DFT results

Formula & Symmetry & Case & Method & Remark & Change in relaxed cleavage energy per zinc atom (energy of segregation from the crystal to the cleaved surface, negative means embrittlement) [eV] & Relative change in relaxed W_sep vs. the pure crystal [%] \\
\hline
Cu (copper) & Fm-3m & cleavage along a (100) plane doped with Zn at Cu sites, 3.92 Zn atoms/nm² (1 per 4 primitive surface cells), charge-neutral supercell, cleaved between atomic layers 1.79 Å apart & r²SCAN+rVV10 on r²SCAN geometries & the same calculation in r2SCAN missed its lab check & -0.31 & -4.8 \\